Calculations on hexagonal NbC (niobium monocarbide) (space group P-6m2, hexagonal) with DFT-PBEsol yield a mean density of states in a window of roughly ±0.4 eV centred on E_F of 0.746 states/eV per atom. Calculations on the (001) face of orthorhombic Ba5P4 (space group Pnma, orthorhombic) (8.4 Å film) with DFT-r2SCAN (remark: doubtful: it includes the strain energy of another functional's geometry) yield a surface energy per unit area of 0.43 J/m². With PBE+D3(BJ), we obtain for the (110) face of rock-salt rubidium hydride (6.3 Å film) (remark: doubtful: it includes the strain energy of another functional's geometry) a surface energy per unit area of 0.36 J/m². With DFT-PBE, we obtain for orthorhombic PtPdZn2 (space group Pmmm, orthorhombic) (remark: doubtful: it includes the strain energy of another functional's geometry) a ΔE_f of -0.54 eV per atom. With SevenNet-0 (machine-learned potential), we obtain for orthorhombic ordered Hf0.5Zr0.5S2 (space group Cmmm, orthorhombic) a ΔE_f of -1.45 eV per atom. With DFT-r2SCAN, we obtain for a 2D sheet of rhombohedral Sb2Te3 (antimony(III) telluride) (space group R-3m, rhombohedral) (3 layers) an E_vac − E_VBM of 4.54 eV. With DFT-r2SCAN, we obtain for Zr3Ti10Mo2N15 (space group C2/m) (far pair) a minimum Mo–Mo separation of 4.458 angstrom. Calculations on orthorhombic ordered In0.5Ga0.5As (space group Pmc21, orthorhombic) with PBEsol+D3(BJ) (remark: doubtful: it includes the strain energy of another functional's geometry) yield a ΔE_f of -0.15 eV per atom. With PW91, we obtain for the (001) face of B1 scandium nitride (11.2 Å film) a mean density of states in a window of roughly ±0.2 eV centred on E_F of 0.016 states/eV per atom. With DFT-PBEsol, we obtain for the (001) face of tetragonal cesium superoxide (10.7 Å film) a mean density of states in a window of roughly ±0.2 eV centred on E_F of 2.226 states/eV per atom. Calculations on orthorhombic Al3AsSb2 (space group Imm2, orthorhombic) with DFT (LDA) yield a ΔE_f of -0.23 eV per atom. With DFT (LDA), we obtain for the (11-20) surface of alpha-GeTe (space group R3m) (4.2 Å film) an E_vac − E_VBM of 4.56 eV. Calculations on TaNbMo2As8 (space group Cm) with DFT-r2SCAN yield a ΔE_f of -0.42 eV per atom. With DFT-PBE, we obtain for the (110) face of zircon-type hafnium silicate (11.7 Å film) an E_vac − E_VBM of 7.87 eV. With DFT-r2SCAN, we obtain for substitutional zinc on the palladium site (Zn_Pd) in cubic La3Pd3As4 (space group I-43d, cubic) (16.7% Zn) a mean density of states in a window of roughly ±0.4 eV centred on E_F of 0.625 states/eV per atom. With SCAN, we obtain for a 2D sheet of Fe2AsPTe6 a magnetic moment of 0.29 Bohr magnetons per atom.